Computed values

We ran PBEsol on Ga substituting for Al (next to 9 Al and 3 Cr) in Cr5Al8 (R3m) (1 in 16) and found that its lattice parameter a is 12.74 Å, its length of lattice vector c is 7.700 Å, its mean distance between the dopant and its 12 nearest neighbours is 2.646 Å and its volumetric strain based on volume per atom is 0.074 %.
When an Ag2Nb3Se6Te(010) slab (Amm2, no. 38) (15.2 Å film) is calculated with HSE06, the theoretical band-gap energy is 0.00 eV.
We ran HSE12s on Sr2Al7Si (P-4m2, no. 115) and found that its electronic density of states near the Fermi level (within about 0.4 eV) is 0.250 states/eV per atom.
When Zr2N2O (I4/mmm, no. 139) is calculated with r²SCAN, the formation enthalpy is -2.36 eV per atom.
We ran HSEsol on a Ti3MoN2(100) slab (C2/m, no. 12) (8.5 Å film) (remark: doubtful: it includes the strain energy of another functional's geometry) and found that its E_surf is 1.98 J/m2.
When Y2AlCo3 (R-3m) is calculated with r²SCAN, the formation enthalpy is -0.16 eV per atom.
When neutral V_{P} (site 2 of 2) in In2PAs (Cc, no. 9) (32-atom cell) is calculated with PBEsol, the theoretical occupied-unoccupied gap is 0.000 eV.
When a LiScAuAl(110) slab (F-43m, no. 216) (6.8 Å film) is calculated with r²SCAN, the mean NN distance is 2.684 Å, the slab thickness between the outermost nuclei is 7.305 Å and the closest atom–atom distance is 2.605 Å.